Computed values

At the HSE06 hybrid DFT level, Ba10SbP7 in No. 5 (remark: doubtful: it includes the strain energy of another functional's geometry) shows a Ba5P4–Ba5Sb4 mixing energy (Cmce endmembers as reference) of 18.07 meV/atom.